We ran GGA-PBEsol on Mn₃FeCoPd₂Ni in C2/m (remark: doubtful: the cell and its end members may not have kept one structure) and found that its energy of mixing from Fe4CoPd2Ni and Mn4CoPd2Ni in the I4/mmm structure is 37.70 meV/atom.